Calculated properties

PET-OMAD-S (machine-learned potential) predicts that Zr2RuIn [P4/mmm] (at a pressure of 16 GPa) has a wavenumber of the lowest-lying optical phonon at the Brillouin zone centre (negative if imaginary) of 117.1 cm-1.
GGA-PBEsol predicts that Rh2IrAl3 [P4/mmm] has a wavenumber of the lowest-lying optical phonon at the Brillouin zone centre (negative if imaginary) of 103.3 cm-1, a basal-plane ρe-ph at room temperature of 5.050 μΩ cm, a c-axis electron-phonon resistivity at room temperature of 4.883 μΩ cm, a λ of 0.111 and an electron MFP at room temperature of 59.37 nm.
SevenNet-l3i5 (machine-learned potential) predicts that MoPtAl2 [P4/mmm] (keeping the MoCuAl2 lattice) has a wavenumber of the lowest-lying optical phonon at the Brillouin zone centre (negative if imaginary) of 108.2 cm-1.
PET-MAD-S 1.6 (machine-learned potential) gives Cd4SSeTe2 [R3m] (+1% biaxial (0001) strain at constant perpendicular cell length) a wavenumber of the lowest-lying optical phonon at the Brillouin zone centre (negative if imaginary) of 22.13 cm-1.
MACE-MPA-0 (machine-learned potential) gives CsRbK2CuAs2 [R3m] a wavenumber of the lowest-lying optical phonon at the Brillouin zone centre (negative if imaginary) of 26.97 cm-1.
PET-MAD-S 1.6 (machine-learned potential) gives MgAg2Al2 [C2/m] (+2.4% biaxial strain in the (001) plane) a wavenumber of the lowest-lying optical phonon at the Brillouin zone centre (negative if imaginary) of 71.17 cm-1.
r²SCAN gives Sr4SSe3 [P4/mmm] a wavenumber of the lowest-lying optical phonon at the Brillouin zone centre (negative if imaginary) of 52.26 cm-1, an average high-frequency dielectric constant of 4.586, a n∞ (orientational average) of 2.142 and an optical anisotropy Δn (ne − no) of -0.002.
SevenNet-l3i5+D3(BJ) (machine-learned potential) gives LiAgCl2 [I-42d] a wavenumber of the lowest-lying optical phonon at the Brillouin zone centre (negative if imaginary) of 19.42 cm-1.
DFT-LDA predicts that CaAuLi [Imm2] (at a pressure of 6 GPa) has a wavenumber of the lowest-lying optical phonon at the Brillouin zone centre (negative if imaginary) of 58.86 cm-1.
PET-OMAD-S (machine-learned potential) predicts that CaAg3Ga2 [Cmmm] has a wavenumber of the lowest-lying optical phonon at the Brillouin zone centre (negative if imaginary) of 49.30 cm-1.
r²SCAN predicts that CsRbCd2P2 [P4mm] has a wavenumber of the lowest-lying optical phonon at the Brillouin zone centre (negative if imaginary) of 60.88 cm-1, an average κL at room temperature of 1.959 W/m·K, a κL (⊥ c, 300 K) of 2.539 W/m·K, a c-axis phonon thermal conductivity κph at room temperature of 0.800 W/m·K and a directionally averaged lattice thermal conductivity at room temperature without isotope scattering of 1.976 W/m·K.
GGA-PBEsol gives SrNiZnAl2 [I4mm] (keeping the SrPtZnAl2 lattice) a wavenumber of the lowest-lying optical phonon at the Brillouin zone centre (negative if imaginary) of 109.2 cm-1.